Computed values

crystal & symmetry & functional & remark & result \\
\hline
CsRbCl2 & P4/mmm & r2SCAN & doubtful & hole mass (harmonic mean over directions) 1.558 m_e \\
Fe$_2$Li$_3$Nb$_3$OsSn$_3$ & Imm2, orthorhombic & mBEEF & doubtful & hole mass (harmonic mean over directions) 0.754 m_e \\
MgPbSSe & R3m, rhombohedral & HLE17 & - & hole mass (harmonic mean over directions) 0.393 m_e \\
Al2B3P4As & R3m & PBEsol & doubtful: the gap is so narrow that the bands may be inverted & hole mass (harmonic mean over directions) 0.398 m_e \\
CdHg$_2$S$_2$Se & C2, monoclinic & HLE17 & - & hole mass (harmonic mean over directions) 1.061 m_e \\
BaLa$_2$Te$_5$Zn & I4/mcm, tetragonal & r2SCAN & - & hole mass (harmonic mean over directions) 0.448 m_e \\
BrClLuS$_2$Sc & Pmm2, orthorhombic & r2SCAN & - & hole mass (harmonic mean over directions) 0.653 m_e \\
Ag$_2$Se$_4$SiZn & I$\bar{4}$, tetragonal & rMS-RPBEl & doubtful & hole mass (harmonic mean over directions) 0.406 m_e \\
CdF$_6$He$_2$Ti & Fm$\bar{3}$m, cubic & r²SCAN+D3(BJ) & doubtful & hole mass (harmonic mean over directions) 1.068 m_e \\
Br$_6$PbRbTl & P312, trigonal & LDA & doubtful & hole mass (harmonic mean over directions) 4.423 m_e \\
GaIn$_2$N$_3$ & Pm, monoclinic & r2SCAN & doubtful: the gap is so narrow that the bands may be inverted & hole mass (harmonic mean over directions) 0.115 m_e \\
Al$_4$As$_3$BP$_2$ & R3m, rhombohedral & PBEsol & - & hole mass (harmonic mean over directions) 0.244 m_e \\
Hg4C4PN7 & P1 & r²SCAN+rVV10 & - & hole mass (harmonic mean over directions) 1.001 m_e; highest zone-centre vibration of the computed cell 2150 cm⁻¹ \\
Zr3GeO8 & P-43m & LDA & doubtful & hole mass (harmonic mean over directions) 2.679 m_e \\
Al$_2$Ga$_3$InN$_6$ & P1, triclinic & r²SCAN+D3(BJ) & - & hole mass (harmonic mean over directions) 0.550 m_e; highest zone-centre vibration of the computed cell 751.1 cm⁻¹; energy of mixing from InGa5N6 and InAl5N6 in the P31m structure -1.539 meV/atom \\
C$_4$K$_3$N$_4$Na & Fmm2, orthorhombic & r2SCAN & doubtful & hole mass (harmonic mean over directions) 3.745 m_e \\